Simulation summary

With r2SCAN+rVV10, we obtain for the band of the bend of CH bonded to two C and Hf (the 2nd highest in wavenumber of 5 such; 2 modes per cell) at the reacting site after the step O-Hf(C5H5)2Cl* + H2O → O-Hf(C5H5)2(OH)* + HCl (earlier: HfCp2Cl2 binds at O-H and loses Cl as HCl) on hydroxylated (101) face of α-cristobalite SiO2 with 4.9 OH nm⁻² present as single silanols (1.6 nm² per periodic cell) (remark: not checked against measurements; the product may have lower forms) an infrared intensity (per cell, field normal to the surface) of 0.0 km/mol.